Simulation summary

1. In1 O1 (space group I4/mmm), Cd(In): the study of a defect (r2SCAN, against HSE06's band edges, with one trapped carrier's self-interaction removed) defect formation energy (DFE) with EF at the center of the band gap, under defect-favoring growth conditions 1.62 eV
2. O4 Ti1 Zn2 (space group Pnma), H(i): the study of a defect (r2SCAN, against HSE06's band edges, with one trapped carrier's self-interaction removed) defect formation energy (DFE) with EF at the center of the band gap, under defect-favoring growth conditions 0.22 eV